AlNb3 [Pm-3n] | PBEsol + non-self-consistent spin-orbit coupling on rescaled r2SCAN geometries (remark: not checked against measurements) | bulk ballistic conductance per unit area along [1-21] at 300 K: 0.942 ×10¹⁵ S/m²